formula & space group & functional & remark & bulk modulus B [GPa] \\
\hline
La3CoAl2O9 & P4/mmm & MACE-MPA-0 (machine-learned potential) & - & 173 \\
cobalt iridium silicide (Co3IrSi8) & Cmmm, no. 65 & SevenNet-l3i5 (machine-learned potential) & - & 166 \\
gold mercury germanide (AuHgGe8) & C222, no. 21 & SevenNet-l3i5 (machine-learned potential) & - & 57 \\
ScMnCo & Imma & PET-OMat-S (machine-learned potential) & not the ground state & 134 \\
MgPbPAs & R3m, no. 160 & PET-MAD-S 1.6 (machine-learned potential) & - & 47 \\
L12 MnPt3 & Pm-3m, no. 221 & revPBE & - & 195 \\
cadmium gallium aluminum selenide (CdGaAlSe4) & I-4, no. 82 & SevenNet-0 (machine-learned potential) & - & 28 \\
Mg-Pt-Sn compound MgPt4Sn & F-43m, no. 216 & SevenNet-0 (machine-learned potential) & - & 161 \\